{"compound": "Si dangling bond (backed by three O) with added S near the interface of SiO2 on Si(001)", "system": "3.1 Å into the amorphous SiO2 from interface 1", "method": "r2SCAN", "remark": "one site in one model; shallow levels aren't counted; a lower structure may be missing", "stable defect charge state q from VBM to CBM of Si [e]": -1}